Calculated properties

We ran HSE on Mg2ZnSb2 in #156 (remark: without spin-orbit coupling) and found that its calculated electronic band gap is 0.26 eV.
We ran GGA-PBEsol on ZrN in #164 (wavelength: 633, thickness: 10) and found that its b* is 13, its C* is 14, its α_sol (flat surface) is 43 %, its daylight transmittance at a film thickness of 10 nm is 58 %, its bandwidth of hyperbolic dispersion is 0.00 eV and its reflectance contrast between polarisations at 633 nm is 43 points.
When rhombohedral Ni3C is calculated with r²SCAN, the volume is 9.6 A^3/atom.
We ran r2SCAN+U on MoO3 in #197 and found that its bulk elastic modulus is 42 GPa.
We ran Boltzmann equation in r2SCAN+rVV10 on Ag2GaNbO2(AsO4)2 in Pna21 (temperature: 300) and found that its r2SCAN+vdW average phonon linewidth-to-frequency ratio at 300 K is 5.4 % and its proportion of κ_lat due to interband phonon tunnelling at 300 K (r2SCAN with vdW interactions) is 70 %.
When MgBe2P2 in #164 (temperature: 300) is calculated with Boltzmann equation in r2SCAN, the orientationally averaged κ_lat at 300 K from r2SCAN is 13.6 W/m·K, the κ_lat along the lowest-conductivity axis (T = 300 K, BTE, r²SCAN) is 11.04 W/m·K, the ratio of κ_L in the most conductive direction to that in the least conductive at 300 K (Boltzmann transport, r²SCAN) is 1.35, the ⟨Γ/ω⟩ (phonon BTE, r2SCAN, 300 K) is 1.07 % and the relative coherence contribution to the lattice thermal conductivity at 300 K (BTE, r2SCAN) is 1.32 %.
When PbBi4Ta2O11Te in P2/c is calculated with r²SCAN, the volume is 15.6 A^3/atom.
We ran HSE on YbLu3AlSiO9 in #14 and found that its calculated electronic band gap is 1.52 eV.
When Y2O2Se in #139 is calculated with r²SCAN, the ρ is 5.44 g/cm³, the E_hull (compound itself excluded from the hull) is 45 meV per atom and the atomisation energy per atom is 6.67 eV atom⁻¹.
We ran GGA-PBEsol on V3Co2PN in #227 and found that its G is 157 GPa and its modulus of elasticity is 400 GPa.
When HfTa2Nb5 in #166 is calculated with r²SCAN, the formation energy is 0.03 eV atom⁻¹.
When GaSe in I4/mcm is calculated with r2SCANh, the formation energy is -0.49 eV atom⁻¹. In the lab, GaSe (phase not stated) shows a formation enthalpy of -145 kJ/mol, or -0.7514 eV/atom (single crystal, 298.15 K, combustion and synthesis calorimetry).